First-principles data

aqueous cleavage of the Ge-O bond of Ge(GeH3)3-OGeH3 (a cluster model of germanium's native oxide) by F⁻, extra explicit waters: 3, etchant: 1 M, mechanism: associative | LC-ωPBE-D3(BJ)/SMD//B3LYP-D4 (remark: this method missed its lab check; the change with temperature is unreliable; rough, as its top isn't a saddle) | log10 of the Eyring rate per bond in s⁻¹ (80 °C, 1 mol/L of etchant) -2.2
ferroelectric orthorhombic hafnia, complex formed by substitutional Ti on the Hf site and substitutional C on the O site, charge +1, spin 1/2, on the O site with 3 Hf at a mean 2.10 Å, about C1 symmetry, nucleus: Hf with 7 O at 2.04 to 2.42 Å, 3.23 Å from the atom with the most spin | PBEsol on HSE06 geometries (remark: this charge is never the stable one; the electron may be partly the host's own) | net spin on the atom (in its Voronoi cell) 0.009 electrons
wurtzite GaN [P63mc], Al on Ga's site next to Li on Ga's site, net spin 3 μB at charge +1 and 2 μB at charge 0 | HSE06 + one-dimensional multiphonon theory (remark: the same atoms are lower as another defect; the spin is unsure; from an extrapolated curve; such values missed their lab check badly, and real capture can be far faster) | direct multiphonon capture cross-section at 300 K (hole capture at charge 0) 2.5e-16 cm² | direct multiphonon capture cross-section at 150 K (hole capture at charge 0) 4.6e-17 cm² | direct multiphonon capture cross-section at 450 K (hole capture at charge 0) 5.5e-16 cm² | direct multiphonon capture coefficient at 300 K (hole capture at charge 0) 2.6e-09 cm³/s | activation energy of the capture cross-section near 300 K (hole capture at charge 0) 0.06 eV
amorphous gallium-zinc oxide (2:1 Ga:Zn), 15 O atoms (those within 4 Å of the defect) at an O vacancy holding one H (charge -1; as H on metal; the missing O was bonded to 2 Ga and 1 Zn; nearest metals Ga at 1.4 Å, Zn at 1.8 Å, Ga at 2.2 Å, Ga at 3.1 Å and Ga at 3.2 Å) | r²SCAN (remark: not checked against measurements; a learned potential made the glass; metals trap two of the electrons; without the cell's charged background, about 0.2 eV higher per unit of positive charge) | mean initial-state O 1s binding-energy shift (relative to the same atoms without the defect) 0.00 eV